Calculated properties

Within rev-vdW-DF2, Ge₂Si₂IBr [P3m1, #156] is found to have an energy of formation of -0.2 eV/atom.
scandium aluminum hydride (Sc₃AlH) [Pm3̄m, #221] was studied in r2SCAN meta-GGA, where its energy of formation equals -0.4 eV/atom.
Be₃TeSe₂ [Cc, #9] was studied in r2SCAN+rVV10, where its energy of formation equals -0.8 eV/atom.
Within r2SCAN meta-GGA, Ni₅BeGeSi [Amm2, #38] is found to have an energy of formation of -0.4 eV/atom.